First-principles data

AuPdSn2 in No. 164
functional: r2SCAN meta-GGA
room-temperature resistivity: 12 uOhm cm

CdSnO3 in R3c
functional: optB86b-vdW
remark: doubtful: it includes the strain energy of another functional's geometry
formation energy: -1.6 eV per atom

GeNiPtSi in No. 25
functional: r2SCAN meta-GGA
formation energy: -0.3 eV per atom

ScPbIO6 in P312
functional: DFT (PBEsol)
electron band mass: 0.69 m_0

Cd4Se5Sn in No. 82, ε_biax = +1% in the (001) plane
functional: r2SCAN meta-GGA
static εr: 12

MgYAu2Hg2 in P-3m1, on the lattice of MgYAu2Zn2
functional: HSE06 hybrid DFT
remark: without LO-TO splitting
maximum zone-center phonon frequency (no LO-TO splitting): 240 cm^-1

VRu5 in Cmmm, on the lattice of VNi5
functional: r2SCAN meta-GGA
remark: without LO-TO splitting
maximum zone-center phonon frequency (no LO-TO splitting): 394 cm^-1

AgMnInTe3 in P1, +3% biaxial strain in the (100) plane
functional: PET-OMat-S (machine-learned potential)
atomic volume: 35 Å^3/atom

BiNaTe2Zr2 in No. 166, pressure: 4.5 GPa
functional: r2SCAN meta-GGA
volumetric strain: -7.519 %

Br4Rb2Te in No. 139
functional: DFT-LDA
calculated electronic band gap: 1.5 eV

AuBa2P2Pd in No. 187, pressure: 6 GPa
functional: HSE06 hybrid DFT
atomic volume: 23 Å^3/atom

Al2As2GaP in No. 119, -2% uniaxial strain parallel to [001]
functional: PET-MAD-S 1.6 (machine-learned potential)
atomic volume: 22 Å^3/atom

AuRbS2Se in No. 15
functional: r2SCAN meta-GGA
atomic volume: 29 Å^3/atom

YLuH4 in P4/mmm, 1 + 1 superlattice
functional: DFT (PBEsol)
orientation-averaged ρλ product: 14.46 10⁻¹⁶ Ω m²
bulk resistivity × MFP, basal plane: 14.34 10⁻¹⁶ Ω m²
c-axis resistivity scaling figure of merit (ρ0λ): 14.70 10⁻¹⁶ Ω m²
Poisson's ratio (Voigt–Reuss–Hill average): 0.244
isotropic aggregate VP: 4.951 km s⁻¹
vt (polycrystal): 2.880 km s⁻¹

Na2YBiTe2Se2 in P2/m
functional: PET-MAD-S 1.6 (machine-learned potential)
vt (polycrystal): 1.974 km s⁻¹
θD^el: 210.5 K

zinc monoxide (ZnO) in No. 216, +4.5% uniaxial strain parallel to [001]
functional: HSE06 hybrid DFT
calculated electronic band gap: 2.1 eV
measured: unstrained ZnO (zinc blende, F-43m): band gap = 3.27 eV